DFT results

SiO2 (amorphous, dried, strained and exposed Si, free OH: 1.4/nm²), O atom (in C3H6O; bonded to C, and to Si of the surface) of reacted acetone (inserted into a surface Si-O bond), coverage = 0.69/nm2 by HSE06 ΔSCF on r²SCAN+rVV10 geometries (remark: its lab check passed, but had no case like this; one small patch, and a learned potential made the glass; the surface is metastable, as it has a lower form; other products may be lower) -> core-level O 1s binding energy (from the vacuum level of the adsorbate-free surface, calibrated to one measured line) 537.92 eV, core-level O 1s binding-energy shift (relative to the substrate's own line) -0.24 eV
amorphous Al2O3 with 7.2 OH per nm², surface O atom (bonded to H and 2 Al; accepting an H bond from O, donating an H bond to Cl, donating an H bond to O; 2.5 Å below the adsorbate-free surface's top heavy atom) beside reacted ClF3 (split into ClFO (with O from the slab, with no bond to the surface) and 2 × F (on Al)), coverage 0.90 per nm² by r²SCAN ΔSCF on r²SCAN+rVV10 geometries (remark: its lab check passed, but had no case like this; one small patch, and a learned potential made the glass; the surface is metastable, as it has a lower form; other products may be lower) -> core-level O 1s binding energy (from the vacuum level of the adsorbate-free surface, calibrated to one measured line) 538.25 eV, core-level O 1s binding-energy shift (relative to the substrate's own line) 2.22 eV, initial-state part of the O 1s shift (relative to the substrate's own line) 1.79 eV, final-state (screening) part of the O 1s shift (relative to the substrate's own line) 0.43 eV
OH-terminated m-HfO2(-111) (terminal OH: 2.3 nm⁻², bridging OH: 2.3 nm⁻²), surface O atom (bonded to 3 Hf, and to Ru of the adsorbate; 1.4 Å below the adsorbate-free surface's top heavy atom; one of 2 alike) beside the adsorbed product of the step O-H* + RuCp2 → O-Ru(C5H5)* + CpH, coverage = 0.76/nm2 by r²SCAN ΔSCF on r²SCAN+rVV10 geometries (remark: its lab check passed, but had no case like this; the product may have lower forms) -> core-level O 1s binding energy (from the vacuum level of the adsorbate-free surface, calibrated to one measured line) 535.13 eV, core-level O 1s binding-energy shift (relative to the substrate's own line) -0.08 eV, initial-state part of the O 1s shift (relative to the substrate's own line) 0.13 eV, final-state (screening) part of the O 1s shift (relative to the substrate's own line) -0.21 eV
InGaZnO4 (amorphous, bare surface), O atom (bonded to H and C, and to Zn of the surface; donating an H bond to O) of intact adsorbed EtOH, coverage = 0.86/nm2 by PBEsol ΔSCF on r²SCAN+rVV10 geometries (remark: its lab check passed, but had no case like this; one small patch, and a learned potential made the glass) -> core-level O 1s binding energy (from the vacuum level of the adsorbate-free surface, calibrated to one measured line) 538.87 eV, core-level O 1s binding-energy shift (relative to the substrate's own line) 2.78 eV